DFT results

At the DFT-HSE06 level, Ga2SbP (space group Pmc21) shows a calculated E_gap of 0.85 eV.